DFT results

Compound; Symmetry; Functional; Remark; Result
trigonal Cd8OS7; No. 156; vdW-DF3-opt2; -; hole conductivity effective mass (directional harmonic mean) 0.242 m_0
triclinic B2Ba2CaSe4Te2; No. 2; r²SCAN; -; "hole conductivity effective mass (directional harmonic mean) 1.029 m_0; Voigt–Reuss–Hill shear modulus 12.21 GPa; Young's modulus E in the Hill approximation 31.81 GPa; Poisson's ratio νH in the Hill approximation 0.303; polycrystalline longitudinal elastic wave velocity vl 3.118 km s⁻¹"
rhombohedral F6HgNi; No. 148; GGA-PBEsol; doubtful: two programs disagree under PBEsol; hole conductivity effective mass (directional harmonic mean) 4.095 m_0
monoclinic GaI4Y; No. 12; rVV10; -; "hole conductivity effective mass (directional harmonic mean) 0.499 m_0; Voigt–Reuss–Hill shear modulus 8.18 GPa; Young's modulus E in the Hill approximation 20.83 GPa; Poisson's ratio νH in the Hill approximation 0.274"
Li2RuZnC6N6; Fm-3m; r²SCAN; -; hole conductivity effective mass (directional harmonic mean) 1.804 m_0
tetragonal Ba2O6SbTl; No. 87; GGA-PBEsol; -; hole conductivity effective mass (directional harmonic mean) 1.405 m_0
orthorhombic Br4IIn4Tl; No. 44; HSE06; doubtful; hole conductivity effective mass (directional harmonic mean) 0.335 m_0
rhombohedral ordered Mg0.5Hg0.5S; No. 160; TASK; -; hole conductivity effective mass (directional harmonic mean) 0.474 m_0
monoclinic PbSe3Te2Zn4; No. 8; rev-vdW-DF2; -; hole conductivity effective mass (directional harmonic mean) 0.784 m_0
orthorhombic ordered Cs0.25K0.25Li0.5Cl; No. 65; HISS+SOC; doubtful; hole conductivity effective mass (directional harmonic mean) 1.433 m_0
tetragonal Cs4CuO2RbS; No. 123; HSE06; doubtful; hole conductivity effective mass (directional harmonic mean) 1.897 m_0
monoclinic AlBiCaO4; No. 12; r²SCAN; doubtful; hole conductivity effective mass (directional harmonic mean) 3.914 m_0
tetragonal AsBaCs; No. 129; LMBJ; doubtful; hole conductivity effective mass (directional harmonic mean) 1.395 m_0
monoclinic AlCuHg2S3Se; No. 8; HSE06; -; "hole conductivity effective mass (directional harmonic mean) 0.386 m_0; energy relative to the composition-weighted average of CuHg2AlS4 and CuHg2AlSe4 in their I-42m forms 3.594 meV atom⁻¹"
SrCuP; F-43m; PBEsol+D3(BJ); -; hole conductivity effective mass (directional harmonic mean) 0.318 m_0
rhombohedral ordered Ga0.4Al0.6P0.2As0.8; No. 160; r²SCAN; -; hole conductivity effective mass (directional harmonic mean) 0.227 m_0
orthorhombic AsCdPSn; No. 24; r2SCAN+D3(BJ)-ATM; -; hole conductivity effective mass (directional harmonic mean) 0.089 m_0
orthorhombic zinc metastannate; No. 38; revTPSS; doubtful; hole conductivity effective mass (directional harmonic mean) 1.421 m_0
tetragonal Al5As3N2; No. 119; r2SCAN-L; -; hole conductivity effective mass (directional harmonic mean) 0.449 m_0
CsKS; R-3m; SCAN; -; hole conductivity effective mass (directional harmonic mean) 3.380 m_0
orthorhombic Al2Cd2O5; No. 46; AM05; doubtful; hole conductivity effective mass (directional harmonic mean) 2.162 m_0
InAsO4; I41/a; r²SCAN; doubtful; hole conductivity effective mass (directional harmonic mean) 2.806 m_0
tetragonal Cu2HgSe4Si; No. 121; HISS; -; hole conductivity effective mass (directional harmonic mean) 0.314 m_0
Bi4O4TeS; Cmmm; PBEsol+D3; doubtful: the gap is so narrow that the bands may be inverted; hole conductivity effective mass (directional harmonic mean) 0.463 m_0